First-principles data

We ran transition-state theory with Eckart tunneling on r2SCAN-D4//ωB97X-D3(BJ) on the gas-phase ligand exchange NiCp2 + AlCl3 → NiCpCl + AlCpCl2 (remark: not checked against measurements; in ωB97M-V at 300 °C it's limited by the products' separation, so only an upper bound; overstated, as the saddle lies below the reactants) and found that its log10 k at 100 °C (high-pressure limit, k in cm³ molecule⁻¹ s⁻¹) is -17.3, its log10 k at 200 °C (high-pressure limit, k in cm³ molecule⁻¹ s⁻¹) is -15.4, its log10 k at 300 °C (high-pressure limit, k in cm³ molecule⁻¹ s⁻¹) is -14.1 and its log10 k at 400 °C (high-pressure limit, k in cm³ molecule⁻¹ s⁻¹) is -13.3.

We ran DD-PBE0 on HSE06 geometries on Cu on Ge's site in rutile GeO2 (space group P42/mnm) (charge -1, spin 1, about D2h symmetry, nucleus: O with 2 Ge at 1.84 to 1.86 Å and 1 Cu at 1.94 Å, 1.94 Å from the atom with the most spin, mean of 4 alike) and found that its ¹⁷O Fermi contact term is -33.5 MHz, its b(¹⁷O) in A∥ = a + 2b is -12.4 MHz, its nuclear quadrupole coupling constant of ¹⁷O is 8.31 MHz and its ∫(ρ↑ − ρ↓) dV over the atom's Voronoi cell is 0.135 electrons.

When the ligand transfer O* + BF3 → O-BF2* + F*, which hands F to a top Zn atom (originally bonded to 3 O) on bare (10-10) surface of wurtzite ZnO (in-plane supercell area: 1.34 nm2) is calculated with rev-vdW-DF2//r2SCAN+rVV10 (remark: not checked against measurements), the adsorption energy of the reactant in the initial state, negative when bound is -1.57 eV and the reaction energy from the separated reactants to the product is -1.23 eV.

When aqueous [La(HO2)3(H2O)3] (roughly tricapped trigonal prismatic, singlet, ligand bound by 3 O and 3 OH, protonated at coordinated O ×3; ligand, in any protonation state: peroxide) is calculated with ωB97M-V/SMD//B3LYP-D4 with no outer waters, the IAO charge on La is 1.59 e, the mean IAO partial charge per coordinated HO2 is -0.65 e, the mean IAO charge of the aqua ligands is 0.12 e and the maximum hydrogen IAO charge is 0.424 e.

We ran r2SCAN on a Mo interstitial defect in baddeleyite-type hafnium(IV) oxide (overall spin moment 2 μB when the defect charge is +4, 1 μB when it is +3) (remark: the spin is unsure; an unsure charge correction; such values missed their lab check) and found that its free-to-bound emission linewidth at 0 K (electron capture in charge state +4) is 0.48 eV.

When the reaction Co(SiH3)(CO)4(g) → Co(CO)4(g) + SiH3(g) is calculated with PBE0-D3(BJ)//ωB97X-D3(BJ) (remark: not checked against measurements; the double hybrid and the other functionals disagree), the bond dissociation energy (BDE) at 0 K is 2.30 eV.

When single Sn adatom on a free-standing pristine 1H-MoTe2 monolayer is calculated with rev-vdW-DF2 on r2SCAN+rVV10 geometries (remark: the same calculation in r2SCAN+rVV10 missed its lab check; a lower state that displaces an atom of the sheet isn't counted), the E_ads at the most favorable site, referenced to the isolated atom, positive for binding is 1.17 eV.

When a Ni interstitial defect in 4H-carborundum (polytype 4H, defect charge +1, total spin 1/2, point group close to Cs) is calculated with DD-PBE0 on HSE06 geometries, the combined contribution of all carbon atoms to the net spin magnetisation is 0.43 electrons, the combined contribution of all nickel atoms to the net spin magnetisation is 0.52 electrons and the combined contribution of all silicon atoms to the net spin magnetisation is 0.06 electrons.

We ran RPBE//r2SCAN+rVV10 on an inhibitor layer of 1-hexyne (bound by BuCCH → C6H9* + ½ H2) on bare W(110) surface (1.48 nm² periodic slab model) (remark: r2SCAN+rVV10 missed its lab check on layers' densities and losses; the full layer's count is a toss-up) and found that its reaction energy per additional molecule on increasing the coverage from 4.7 to 5.4 nm⁻² is -0.21 eV and its reaction energy per additional molecule on increasing the coverage from 5.4 to 6.1 nm⁻² is 0.69 eV.

When an extra Mo atom in amorphous Zn2SiO4 (charge +3, mean over cells) is calculated with DD-PBE0 on r2SCAN geometries (remark: not checked against measurements; a learned potential made the glass; a saddle is unconfirmed), the overall barrier to travel 10 Å from the most stable position is 4.39 eV.

We ran PBE0-D3(BJ)//ωB97X-D3(BJ) on the gas-phase dissociation ZnFBr → ZnF + Br (remark: not checked against measurements) and found that its bond dissociation energy (BDE) at 0 K is 3.81 eV.

We ran transition-state theory on r2SCAN+rVV10 on the reaction [C5H7O2]* + Mo(CO)6 → [C5H7O2]Mo(CO)5* + CO at a full inhibitor layer of acetylacetone (enol) (bound by Hacac + NH2* → C5H7O2* + NH3; 3.4 per nm²), less one molecule per cell, on amorphous Si3N4 film surface with NH2 and NH site densities of 4.3 and 4.3 nm⁻², respectively (surface cell area 1.16 nm², p = 10 Pa) (remark: not checked against measurements; an unconfirmed saddle; its edge-sharing tetrahedra may be unusually reactive; one patch of a glass that a learned potential made; the slab has a lower form; with estimated vibrations) and found that its Arrhenius activation energy of the surface reaction starting from the adsorbed state at 250 °C is 1.22 eV, its log10 A (s⁻¹), reaction from the adsorbed state, 250 °C is 12.5, its log10(k/s⁻¹) from the adsorbed state at 250 °C is 0.8, its log10(k_rev/s⁻¹) at 250 °C is 6.0 and its log10 of the reactive sticking probability at 250 °C is -10.5.